PBEsol gives Mo₃Nb (space group Fm3̄m) a C44 of 90.09 GPa, a ν (Hill average) of 0.310, a speed of sound (longitudinal, polycrystalline) of 6.369 km/s, a speed of sound (shear waves, polycrystal) of 3.342 km/s and a Debye temperature derived from elastic moduli of 443.5 K. PBEsol predicts that GaYH₆ (space group R3̄m) (keeping the YRhH₆ lattice) has a D(E) averaged from about 0.2 eV below to about 0.2 eV above EF of 0.108 states/eV per atom. r2SCAN+D3(BJ) gives ZrSn2Se6 (space group P-3m1) (on the lattice of ZrPt2Se6) a mean nearest-neighbour distance of 2.659 Å and a ⟨d⟩ from the Sn site to its 6 NNs of 2.661 Å. TM gives B19 PdTi (space group Pmma) a D(E) averaged from about 0.2 eV below to about 0.2 eV above EF of 1.171 states/eV per atom and a ⟨vF⟩ of 3.040 10⁵ m/s.